Calculated properties

## SiH$_3$I adsorbate on a Si/Ti-terminated (131) slab of C54-type TiSi$_2$ (bulk axes a < b < c)
optB88-vdW//rev-vdW-DF2 results
remark: the same calculation in rev-vdW-DF2 missed its lab check; some starts fell apart, so it may be short-lived
adsorption energy (negative if bound): -1.70 eV
formation energy (against SiH4(g), HI(g) and H2(g)): -2.37 eV

## AlMe2Cl adsorbed on fluorinated anatase TiO2(001), with 4.7 terminal F per nm², coverage 0.78 per nm², intact
rev-vdW-DF2//r²SCAN+rVV10 results
remark: not checked against measurements; the real surface's reconstruction is left out; counts from the monomer, though the vapour can be largely dimers
adsorption energy (negative if bound): -1.36 eV

## RhCp(CO)2 adsorbed on Rh(111)
RPBE//rev-vdW-DF2 results
remark: the same calculation in rev-vdW-DF2 missed its lab check
adsorption energy (negative if bound): -1.42 eV
formation energy (against Rh(s), CH4(g), H2O(g) and H2(g)): 9.17 eV

## H2O adsorbed on bare β-Si3N4(10-10), coverage 0.76 per nm², intact
HSE06-D3//r²SCAN+rVV10 results
remark: not checked against measurements
adsorption energy (negative if bound): -1.47 eV

## HF* on mixed Ru/Si-terminated RuSi(110) (CsCl structure)
optB88-vdW//rev-vdW-DF2 results
remark: the same calculation in rev-vdW-DF2 missed its lab check
adsorption energy (negative if bound): -0.20 eV

## EtSH adsorbed on bare monoclinic HfO2(-111), associative (non-dissociative) adsorption at 0.76 nm⁻²
rev-vdW-DF2//r²SCAN+rVV10 results
remark: not checked against measurements; at best metastable, as a reacted form is lower in r2SCAN+rVV10
adsorption energy (negative if bound): -1.03 eV

## H$_2$O on the hydrogen-terminated diamond (111) surface (one H per top-layer C atom), associative (non-dissociative) adsorption at 1.14 nm⁻²
RPBE-D3//r²SCAN+rVV10 results
remark: not checked against measurements
adsorption energy (negative if bound): -0.13 eV

## imidazole adsorbed on hydroxylated monoclinic ZrO2(-111), with 4.5 bridging OH per nm², associative (non-dissociative) adsorption at 0.75 nm⁻²
ωB97M-V//r²SCAN+rVV10 results
remark: not checked against measurements
adsorption energy (negative if bound): -1.41 eV

## SiHCl$_3$(ads) on a-SiO$_2$, Si-CH$_3$ site density 4.1 /nm², associative (non-dissociative) adsorption at 0.69 nm⁻²
HSE06-D3//r²SCAN+rVV10 results
remark: not checked against measurements; one small patch, and a learned potential made the glass
adsorption energy (negative if bound): -0.63 eV

## O2 adsorbed on bare Pd(111), coverage 0.95 per nm², intact
rev-vdW-DF2 results
remark: the same calculation in r2SCAN+rVV10 missed its lab check
adsorption energy (negative if bound): -1.03 eV

## atomic O adsorbed on amorphous Al2O3 with 7.2 F per nm², coverage of 0.90 nm⁻²
HSE06-D3//r²SCAN+rVV10 results
remark: not checked against measurements; one small patch, and a learned potential made the glass; the surface is metastable, as it has a lower form; a bond of the surface opens
adsorption energy (negative if bound): -1.99 eV
adsorption energy (against half a free O2 molecule): 0.73 eV

## NH$_3$ adsorption on hydroxylated hexagonal La$_2$O$_3$(0001), OH coverage 10.0 nm⁻², associative (non-dissociative) adsorption at 0.83 nm⁻²
RPA+rSE@PBEsol//r²SCAN+rVV10 results
remark: not checked against measurements; one of several forms of this termination; the surface is metastable, as it has a lower form; a bond of the surface opens
adsorption energy (negative if bound): -0.66 eV

## O2 adsorbed on Si-terminated IrSi(011) (axes b < a < c)
r²SCAN+rVV10//rev-vdW-DF2 results
remark: the same calculation in rev-vdW-DF2 missed its lab check; some starts fell apart, so it may be short-lived
adsorption energy (negative if bound): -2.16 eV
formation energy (against H2O(g) and H2(g)): 2.81 eV

## SiHI3 adsorbed on Co/Si-terminated CoSi(100)
optB88-vdW//rev-vdW-DF2 results
remark: the same calculation in rev-vdW-DF2 missed its lab check; an adsorbate has partly split; some starts fell apart, so it may be short-lived
adsorption energy (negative if bound): -2.85 eV
formation energy (against HI(g), SiH4(g) and H2(g)): -4.91 eV

## SiH2I2 adsorbed on Si-terminated PtSi(011) (axes b < a < c) precovered with 3.8 CH2CHCH2 per nm², surface cell area 1.58 nm²
optB88-vdW//rev-vdW-DF2 results
remark: the same calculation in rev-vdW-DF2 missed its lab check on clean surfaces
adsorption energy (negative if bound): -0.70 eV

## H2O adsorbed on bare bixbyite Y2O3(111), coverage 0.52 per nm², intact
RPA+rSE@PBEsol//r²SCAN+rVV10 results
remark: not checked against measurements; at best metastable, as a reacted form is lower in r2SCAN+rVV10
adsorption energy (negative if bound): -0.95 eV

## NH$_2$ adsorbed on Cl-terminated Si(100)-(2×1) with one Cl per dimer atom, associative (non-dissociative) adsorption at 0.85 nm⁻²
HSE06-D3//r²SCAN+rVV10 results
remark: not checked against measurements; at best metastable, as a reacted form is lower in r2SCAN+rVV10; a bond of the surface opens
adsorption energy (negative if bound): -1.78 eV

## SiCl$_4$ adsorbed on the O-precovered (12.1 nm⁻²), Si-terminated (112) surface of tetragonal MoSi$_2$, surface cell area 1.24 nm²
r²SCAN+rVV10//rev-vdW-DF2 results
remark: the same calculation in rev-vdW-DF2 missed its lab check on clean surfaces; the surface itself rearranges; the layer has a lower arrangement that the search missed; may include a further rebuilding of the surface
adsorption energy (negative if bound): -0.57 eV
change in adsorption energy from the clean surface (positive if weaker): -0.15 eV

## SiMe2Cl2 adsorbed on bare CoSi2(111), ending in a Si-Co-Si trilayer, coverage 0.91 per nm², intact
vdW-DF2 results
remark: not checked against measurements; at best metastable, as a reacted form is lower in r2SCAN+rVV10
adsorption energy (negative if bound): -0.39 eV

## AlH$_3$(N(CH$_3$)$_3$)/Cu(111)
r²SCAN+rVV10//rev-vdW-DF2 results
remark: the same calculation in rev-vdW-DF2 missed its lab check
adsorption energy (negative if bound): -2.00 eV
formation energy (against Al(s), CH4(g), NH3(g) and H2(g)): 0.93 eV

## ScCp3 adsorbed on Al/Sc-terminated Al3Sc(111)
optB88-vdW//rev-vdW-DF2 results
remark: the same calculation in rev-vdW-DF2 missed its lab check
adsorption energy (negative if bound): -1.51 eV
formation energy (against Sc(s), CH4(g) and H2(g)): 12.99 eV

## Ni(acac)2 adsorbed on Al/Ni-terminated NiAl(110) precovered with 12.2 Al per nm², 1.64 nm² cell, acac: acetylacetonate
r²SCAN+rVV10//rev-vdW-DF2 results
remark: the same calculation in rev-vdW-DF2 missed its lab check on clean surfaces; an adsorbed state may be short-lived
adsorption energy (negative if bound): -3.55 eV

## TiCl$_4$ on fluorinated rutile GeO$_2$(110) (5.6 terminal F and 5.6 bridging F per nm²), associative (non-dissociative) adsorption at 0.93 nm⁻²
ωB97M-V//r²SCAN+rVV10 results
remark: not checked against measurements; depends on the slab's thickness
adsorption energy (negative if bound): -0.42 eV

## SiMe3Cl adsorbed on fluorinated wurtzite ZnO(10-10), with 11.9 F per nm², associative (non-dissociative) adsorption at 0.75 nm⁻²
rev-vdW-DF2//r²SCAN+rVV10 results
remark: not checked against measurements; the surface is metastable, as it has a lower form; at best metastable, as a reacted form is lower in r2SCAN+rVV10; a bond of the surface opens
adsorption energy (negative if bound): -0.66 eV

## CH$_4$ adsorbed on the Si-terminated NbSi$_2$(10$\bar{1}$2) surface
rev-vdW-DF2 results
remark: this method missed its lab check
adsorption energy (negative if bound): -0.14 eV

## IrF6 adsorbed on Ir(211)
optB88-vdW//rev-vdW-DF2 results
remark: the same calculation in rev-vdW-DF2 missed its lab check; some starts fell apart, so it may be short-lived
adsorption energy (negative if bound): -3.07 eV
formation energy (against Ir(s), HF(g) and H2(g)): 2.52 eV

## HexSH adsorbed on bare TiN(100), associative (non-dissociative) adsorption at 0.86 nm⁻²
r²SCAN+rVV10 results
remark: this method missed its lab check
adsorption energy (negative if bound): -1.30 eV

## Mo(CH2CHCH2)Cp(CO)2 adsorbed on Mo(321)
r²SCAN+rVV10//rev-vdW-DF2 results
remark: the same calculation in rev-vdW-DF2 missed its lab check; some starts fell apart, so it may be short-lived
adsorption energy (negative if bound): -6.36 eV
formation energy (against Mo(s), CH4(g), H2O(g) and H2(g)): 7.75 eV

## HI on clean W(110), associative (non-dissociative) adsorption at 0.88 nm⁻²
vdW-DF2 results
remark: the same calculation in r2SCAN+rVV10 missed its lab check; at best metastable, as a reacted form is lower in r2SCAN+rVV10
adsorption energy (negative if bound): -0.30 eV

## CH$_3$CH$_2$CH$_3$ bound to the Si-terminated (210) face of TiSi (unit cell with b < c < a)
rev-vdW-DF2 results
remark: this method missed its lab check
adsorption energy (negative if bound): -0.44 eV
formation energy (against CH4(g) and H2(g)): 0.90 eV

## SiMe3Cl adsorbed on hydroxylated rutile SnO2(110), with 4.7 terminal OH and 4.7 bridging OH per nm², associative (non-dissociative) adsorption at 0.78 nm⁻²
RPBE-D3//r²SCAN+rVV10 results
remark: not checked against measurements; depends on the slab's thickness
adsorption energy (negative if bound): -0.43 eV

## thiophene adsorbed on Si0.5Ge0.5(100)-(2×1), with one H on each dimer atom, associative (non-dissociative) adsorption at 0.82 nm⁻²
r²SCAN+rVV10 results
remark: not checked against measurements; one random arrangement of the alloy
adsorption energy (negative if bound): -0.31 eV